First-principles data

Formula  Space group  System  Theory  Result
Ti4WCu3  P4/mmm  -  PBEsol+DMFT  largest lasting moment of a d shell in the paramagnet 0.619 μB; largest instantaneous moment of a d shell 1.752 μB; mass enhancement of the quasiparticles 1.440
Co3AgCu4  Pmm2  at the lattice parameters of Pt3AgCu4  PBEsol+DMFT  largest lasting moment of a d shell in the paramagnet 1.397 μB; largest instantaneous moment of a d shell 1.780 μB; mass enhancement of the quasiparticles 4.164
Cr2NbWN4  P3m1  -  PBEsol+DMFT  largest lasting moment of a d shell in the paramagnet 0.576 μB; largest instantaneous moment of a d shell 2.024 μB; mass enhancement of the quasiparticles 1.337
FePdNi  P-6m2  -  PBEsol+DMFT  largest lasting moment of a d shell in the paramagnet 2.704 μB; largest instantaneous moment of a d shell 2.864 μB
Co2O  Pnnm  -  PBEsol+DMFT  largest lasting moment of a d shell in the paramagnet 1.650 μB; largest instantaneous moment of a d shell 1.989 μB; mass enhancement of the quasiparticles 5.440
ZrNbSi2Bi2  P4mm  -  PBEsol+DMFT  largest lasting moment of a d shell in the paramagnet 0.086 μB; largest instantaneous moment of a d shell 1.742 μB; mass enhancement of the quasiparticles 1.041
ordered MnSe0.5Te0.5  Pmmn  at the lattice parameters of Cd2SeTe  PBEsol+DMFT  largest lasting moment of a d shell in the paramagnet 4.537 μB; largest instantaneous moment of a d shell 4.574 μB
Nb2In  I4/mmm  -  PBEsol+DMFT  largest lasting moment of a d shell in the paramagnet 0.125 μB; largest instantaneous moment of a d shell 1.754 μB; mass enhancement of the quasiparticles 1.129
Ta2TiSiC4  P3m1  -2% biaxial strain parallel to (10-10)  PBEsol+DMFT  largest lasting moment of a d shell in the paramagnet 0.078 μB; largest instantaneous moment of a d shell 1.482 μB; mass enhancement of the quasiparticles 1.042
NbPSe  P4/nmm  -  PBEsol+DMFT  largest lasting moment of a d shell in the paramagnet 0.136 μB; largest instantaneous moment of a d shell 1.717 μB; mass enhancement of the quasiparticles 1.106
Sr2RuFeO6  C2/m  uniaxially strained by +1% along [100], zero transverse strain  PBEsol+DMFT  largest lasting moment of a d shell in the paramagnet 4.608 μB; largest instantaneous moment of a d shell 4.646 μB
YCuO3  Pm-3m  -  PBEsol+DMFT  largest lasting moment of a d shell in the paramagnet 0.091 μB; largest instantaneous moment of a d shell 0.952 μB; mass enhancement of the quasiparticles 1.292
MgCoPb  P4/nmm  -  PBEsol+DMFT  largest lasting moment of a d shell in the paramagnet 0.311 μB; largest instantaneous moment of a d shell 1.397 μB; mass enhancement of the quasiparticles 1.476
Pb2Pd3O5  Cmmm  external pressure of 15 GPa  PBEsol+DMFT  largest lasting moment of a d shell in the paramagnet 0.081 μB; largest instantaneous moment of a d shell 0.875 μB; mass enhancement of the quasiparticles 1.147
CuB2GeO6  R-3  -  PBEsol+DMFT  largest lasting moment of a d shell in the paramagnet 0.930 μB; largest instantaneous moment of a d shell 0.967 μB
TiAg  Pm-3m  -  PBEsol+DMFT  largest lasting moment of a d shell in the paramagnet 0.782 μB; largest instantaneous moment of a d shell 1.819 μB; mass enhancement of the quasiparticles 1.786